formula & symmetry & functional & result \\
\hline
RbFeTc₂O₈ & P3̄m1, No. 164 & r²SCAN+U & minimum Tc–O interatomic distance 1.72 Å; minimum Fe–O interatomic distance 2.05 Å; minimum Rb–O interatomic distance 2.99 Å \\
half-Heusler LiAuSb & - & r2SCAN meta-GGA & small-sphere absorption in water over the 400–700 nm range 34 μm²/μm³; small-sphere absorption in water over the 700–1350 nm range 5.0 μm²/μm³ \\
La₂AuAl₇ & P4̄m2, No. 115 & r2SCAN meta-GGA & small-sphere absorption in water over the 400–700 nm range 12 μm²/μm³; small-sphere absorption in water over the 700–1350 nm range 3.7 μm²/μm³ \\
Pa₃UO₈ & R3̄m, No. 166 & r2SCAN meta-GGA & heat of formation -3.81 eV atom⁻¹ \\